DFT results

- alpha-quartz silicon dioxide, hydrogen at an interstitial site next to a hafnium dopant on a silicon site, charge -1, C1 symmetry, local vibrational mode: the 3rd highest of 4, in a phonon gap: r²SCAN (remark: its lab check passed, but had no case like this) harmonic wavenumber 981 cm-1, harmonic wavenumber (72-site cell, one k-point) 990 cm-1
- Cl-covered Si(001)-2×1, band of the symmetric Ge-H stretch of GeH3 bonded to Ge (one mode per cell) at the reacting site after the step GeH4(g) + Cl* → GeH3* + HCl(g) (at a surface Ge atom next to Si), 2.4 nm² cell: PBEsol (remark: the product may have lower forms) harmonic wavenumber 2092 cm-1